Computed values

According to DFT (LDA), the (010) surface of TiGeSi (Fdd2) (4.3 Å film) has a nearest-neighbor distance averaged over all atoms of 2.468 Å, a slab thickness between the outermost nuclei of 2.635 Å and a minimum nearest-neighbour distance of 2.449 Å.

According to DFT-PBEsol, a (11-20)-oriented ordered Mg0.5Cd0.5Te surface (P3m1) (4.6 Å thin film) has an IP of 5.8 eV.

According to PBE+D3, ordered BiSbTe1.5S1.5 (Cm) (remark: doubtful: it includes the strain energy of another functional's geometry) has a mixing enthalpy with respect to R3m BiSbTe3 and R3m BiSbS3 of 35.38 meV per atom.

According to AM05, ZrTaWMoAl12 (Pmm2) (remark: doubtful: it includes the strain energy of another functional's geometry) has a mixing enthalpy with respect to Pmmm Ta2WMoAl12 and Pmmm Zr2WMoAl12 of -6.476 meV per atom.